First-principles data

- hexagonal Ca₄Ba₃H₁₂BrCl [P-6]: DFT (r2SCAN) mass per unit volume 3.42 g cm⁻³, energy above the lowest-energy combination of other phases 79 meV per atom, cohesive energy (E_coh) 3.05 eV per atom
- CaPtSiO5 [P-1], compare: mixture: RPBE V_0 (RPBE) 12.45 Å3/atom, formation energy computed using the RPBE functional -1.842 eV per atom
- monoclinic TaHfTh₂ON₅ [Pc], (11-3) facet: DFT (r2SCAN) surface energy γ 1.7 J m⁻²
- LaScS2 [R-3m]: DFT (r2SCAN) ΔE_f -2.2 eV per atom
- Pt2Ti13N12 [R-3m]: DFT (r2SCAN) modulus of rigidity 139 GPa, Young's modulus E 357 GPa
- monoclinic strontium zinc germanide Sr₂ZnGe [P2₁/m]: the study of doping limits (r²SCAN, against HSE06's band edges) n-type pinning energy below the CBM -1.04 eV, p-type Fermi-level pinning energy above the valence-band maximum -0.21 eV
- tetragonal MgBiSbO₆ [P4₂nm], (210) facet: DFT (r2SCAN) (remark: may be polar) surface energy γ 1.3 J m⁻²
- orthorhombic Sn₂KI₄Br [Cmcm]: DFT (r2SCAN) electronic part of the relative permittivity at the r²SCAN level 5.53
- Cu15Sb4BS20 [I-4]: DFT (r2SCAN) ΔE_f -0.3 eV per atom
- RuO2 [Pbcn]: DFT (r2SCAN) mass per unit volume 7.12 g cm⁻³, energy above the lowest-energy combination of other phases 49 meV per atom, cohesive energy (E_coh) 5.14 eV per atom, electronic DOS g(E_F) 0.21 per eV per atom [expt.: RuO2 (P42/mnm): cohesive energy 5.02 eV per atom (heats of formation); RuO2 (rutile, P42/mnm): density 6.97 g/cm³]
- orthorhombic zinc molybdenum nitride Zn₃MoN₄ [Pmn2₁]: r²SCAN+rVV10 ΔE_f -0.4 eV per atom
- hexagonal zirconium aluminum carbide Zr₄AlC₃ [P6₃/mmc], (0001) facet: DFT (r2SCAN) surface energy γ 1.9 J m⁻²
- monoclinic LuGdRbCsO₄ [P2/m], (001) facet: r²SCAN+rVV10 (remark: may be polar) surface energy γ 1.9 J m⁻²
- tetragonal neodymium gallium chloride NdGaCl₄ [I4₁/amd], (101) facet: r²SCAN+rVV10 surface energy γ 0.2 J m⁻²
- triclinic tin niobium oxide Sn₇Nb₁₂O₄₄ [P-1], (011) facet: DFT (r2SCAN) surface energy γ 1.2 J m⁻²
- Na2MoO4 [Pnma]: r²SCAN+rVV10 computed band gap 4.9 eV [expt.: Na2MoO4 (Fd-3m): optical gap 4.57 eV (absorption edge from [F(R)hv]^2 plot, UV-Vis diffuse reflectance)]
- Ti3BO [Pmn21]: DFT (PBEsol) ΔE_f -1.5 eV per atom
- triclinic HfIn₇Ge₇BO₂₈ [P1]: DFT (r2SCAN) net spin moment 0.0 Bohr magnetons per atom
- tetragonal Ta₄C₃N [I4/mmm]: DFT (r2SCAN) mean atomic volume 11 Å3/atom
- MgZnBeTe3 [Cc]: r²SCAN+rVV10 modulus of rigidity 23 GPa, Young's modulus E 61 GPa
- orthorhombic AlMg₇SbTe₇ [Pmm2]: r²SCAN+rVV10 modulus of rigidity 15 GPa, Young's modulus E 39 GPa
- rhombohedral Ge₂O₃ [R-3]: hybrid DFT (HSE06) computed direct band gap 4.55 eV, computed E_g (with SOC) 4.55 eV, mass per unit volume 4.31 g cm⁻³, energy above the lowest-energy combination of other phases 60 meV per atom
- chalcopyrite ZnSiAs₂ [I-42d]: hybrid DFT (HSE06) computed band gap 1.8 eV [expt.: band gap 1.7 eV (chalcopyrite, 300 K, direct)]
- orthorhombic In₂VO₈As [Amm2], neutral O vacancy (Vac_O): DFT (r2SCAN) change in total cell magnetization due to one vacancy 0.00 μ_B
- rhombohedral lithium gallium nitride Li₃Ga₂N₃ [R-3m]: hybrid DFT (HSE06) computed band gap 2.8 eV
- La2Ti3O9 [Cm]: DFT (r2SCAN) K_0 185 GPa
- Zr4SiCN4 [R3m]: DFT (r2SCAN) ΔE_f -1.5 eV per atom
- cubic Ga₃Na₃As₄O₁₂ [F-43c]: DFT (r2SCAN) mean atomic volume 17 Å3/atom
- cubic tantalum oxide TaO [Pm-3m], (310) facet: DFT (PBEsol) surface energy γ 2.2 J m⁻²
- triclinic Al₃LiK₆Ge₂O₁₂ [P1]: DFT (r2SCAN) ΔE_f -2.4 eV per atom
- spinel WNa₂O₄: DFT (r2SCAN) self-trapping energy E_ST for electrons 1.07 eV, electron polaron level depth (E_CBM − ε_pol) 2.39 eV, W-centered electron polaron level depth 2.39 eV
- parakeldyshite (ZrNa₂Si₂O₇): DFT (r2SCAN) K_0 60 GPa